At the r²SCAN+rVV10 level, a (100) slab of tetragonal CaScSe2 (P4/nmm, tetragonal) (4.0 Å film) shows an E_surf of 0.93 J/m2.

At the HSE06 level, monoclinic Zn5In2TeSe7 (Cm, monoclinic) shows an average nearest-neighbor distance around Se (CN = 3) of 2.511 Å and an average nearest-neighbor distance around Te (CN = 3) of 2.635 Å.

According to r²SCAN, rhombohedral CoPd2PtSe6 (R-3, rhombohedral) has a theoretical density of 8.020 g/cm^3, a mean nearest-neighbor separation of 2.447 Å, a unit-cell parameter a of 6.370 Å, a c of 16.63 Å, an average nearest-neighbor distance around Pd (CN = 7) of 2.608 Å and an average nearest-neighbor distance around Pt (CN = 7) of 2.639 Å.

At the HSE06 level, a substitutional chlorine impurity at the carbon site (ClC) (next to 4 Hf, 1 Nb and 1 Ta) in tetragonal Hf2TaNbC4 (I4/mmm, tetragonal) (1 in 16) shows a substitution energy E_sub of 2.30 eV.